First-principles data

Formula; Space group; Case; Functional; Result
Co2Cu; P-3m1; -; EAM (force field); "shear modulus (Hill average) 61.78 GPa; Young's modulus (Hill average) 163.8 GPa; elastic constant C11 244.5 GPa; elastic constant C12 133.5 GPa; elastic constant C13 89.04 GPa; elastic constant C33 295.8 GPa"
GeI2; R-3m; two-dimensional (2D) nanosheet, 3-layer slab; LDA; cleavage energy 0.1 J/m2
3R-MoSSe; -; -; HSE03; theoretical smallest direct gap 1.984 eV
TiReSi; P-62m; (10-10) surface, 19.5 Å film; PBE; density of states within about 0.2 eV of the Fermi level 0.466 states/eV per atom